First-principles data

Compound; System; Functional; Remark; Barrier height for polarization switching [meV per formula unit]
zinc- and silicon-codoped wurtzite AlN, with 8.33% and 8.33% of cation sites occupied, respectively; (0001) film under +3% biaxial strain, one quasirandom Al40Zn4Si4N48 supercell, lowest of the unconstrained polarization-reversal paths found, 48 f.u. reversed; LDA; not checked against measurements; 76.6